First-principles data

With HISS, we obtain for the vacancy–Sr complex (V(O)–Sr(Hf)) in monoclinic HfO2 (space group No. 14) (at the O site with 3 Hf neighbors (average distance 2.08 Å), spin moment 0 μB in the +2 charge state and 1 μB in the +1 charge state, with the +2 charge state in a metastable structure) (remark: may be a broken-symmetry spin state; one charge is never the lowest (negative U); the host also self-traps holes; such values missed their lab check) a vertical optical ionization energy, hole to the valence band, initial charge state +2 of 2.40 eV.

With DD-r2SCAN, we obtain for Sb on Hf's site in HfZrO4 (space group Pc) (net spin 0 μB at charge -3 and 1 μB at charge -4, in a metastable form at charge -4) (remark: one charge is never the lowest (negative U); the same atoms are lower as another defect; such values missed their lab check) a vertical photoionisation energy for electron release from charge state -4 of 2.02 eV.